Computed values

[GAM] ScAsO₄ (space group Cmcm, #63): shear modulus (Hill average) = 48.92 GPa, Young's modulus (Hill average) = 121.8 GPa, highest zone-centre vibration of the computed cell = 901.6 cm⁻¹, Poisson's ratio (Hill average) = 0.244, longitudinal speed of sound in a polycrystal = 6.166 km/s, transverse speed of sound in a polycrystal = 3.586 km/s